PET-MAD-S 1.6 (machine-learned potential) run on La2Y4SnSiC2 (No. 139) (remark: doubtful: the cell and its end members may not have kept one structure) finished: enthalpy of mixing ΔH_mix from the Fm-3m end members Y6SnSiC2 and La6SnSiC2 = 23.30 meV per atom
TPSS run on Fe2PtPd (No. 123), (001) in-plane biaxial strain of +2.4%, no out-of-plane cell relaxation finished: net magnetic moment μ = 1.73 μB per atom
PET-OMat-S (machine-learned potential) run on Nb3Co2Cu (No. 164) finished: Hill-averaged shear modulus G_H = 33.51 GPa, Hill-averaged Young's modulus = 94.52 GPa, elastic stiffness c11 = 264.0 GPa, elastic stiffness c12 = 142.9 GPa, elastic stiffness c13 = 125.9 GPa, elastic stiffness c33 = 267.0 GPa
MS-B86bl run on Cs3O4F (No. 139) finished: D(E) averaged from about 0.2 eV below to about 0.2 eV above E_F = 1.945 states/eV per atom